First-principles data

Compound & Case & Method & Remark & Result \\
\hline
W at the (21-31) twin boundary in hcp Ru & one solute atom per 0.93 nm² & RPBE & the same calculation in r2SCAN missed its lab check & segregation energy at the preferred site with respect to the substitutional position in bulk Ru (negative = exothermic) -0.21 eV \\
stepped silicon (001)-(2×1) surface, rebonded SB edge structure, all other surface sites capped by H & reaction Si2H6(g) → Si2H5* + H* (dissociative adsorption) at the two atoms of the upper terrace's last dimer (bare Si and bare Si), 4.73 nm² slab cell & transition-state theory on rev-vdW-DF2//r2SCAN+rVV10 & r2SCAN+rVV10 missed its lab check on barriers; a bare dimer is flat rather than buckled in some state & common logarithm of the barrier-crossing frequency per free site, in s⁻¹, from the gas at 1 Torr and 400 °C 2.5; common logarithm of the barrier-crossing frequency per free site, in s⁻¹, from the gas at 1 Torr and 600 °C 2.3; common logarithm of the barrier-crossing frequency per free site, in s⁻¹, from the gas at 1 Torr and 800 °C 2.2; common logarithm of the barrier-crossing frequency per free site, in s⁻¹, from the gas at 1 Torr and 1000 °C 2.2; log10 of the rate constant in s⁻¹ from the adsorbed state at 400 °C 9.9; log10 of the rate constant in s⁻¹ from the adsorbed state at 600 °C 10.2 \\